Computed values

When LiLa₄AuO₈ (Cmmm) is calculated with HSE06, the calculated band gap is 3.37 eV.

When In₁₇RuSe₂₇ (P1) is calculated with r2SCAN+rVV10, the B0 is 31 GPa.